exchange reaction RhH2Cl(g) + AlH3(g) → RhH3(g) + AlH2Cl(g) by ωB97X-D3(BJ) -> Rh-H distance (new bond in the first product) 1.51 Å, Rh-H Mayer bond order (new bond in the first product) 0.96, Hirshfeld charge on the Rh in the first product 0.23 e, Al-Cl distance (new bond in the second product) 2.10 Å, Al-Cl Mayer bond order (new bond in the second product) 1.18, Hirshfeld charge on the Al in the second product 0.52 e
transition state for gas-phase ligand exchange between RhH(CO)4 and Ga(CH3)3 to give Rh(CH3)(CO)4 and GaH(CH3)2, on the S = 0 spin surface by ωB97X-D3(BJ) -> Rh-H distance (breaking bond) 2.71 Å, Rh-H Mayer bond order (breaking bond) 0.12, Ga-C distance (breaking bond) 2.15 Å, Ga-C Mayer bond order (breaking bond) 0.66, Rh-C distance (forming bond) 2.73 Å, Rh-C Mayer bond order (forming bond) 0.31
pre-abstraction complex for RhH(CO)4 + NH2 → Rh(CO)4 + NH3 (gas phase), total electron spin 1/2 by ωB97X-D3(BJ) -> Rh-H distance (bond that the reaction breaks) 1.58 Å, Rh-H Mayer bond order (bond that the reaction breaks) 0.78, N-H distance (bond that the reaction forms) 4.47 Å, N-H Mayer bond order (bond that the reaction forms) 0.00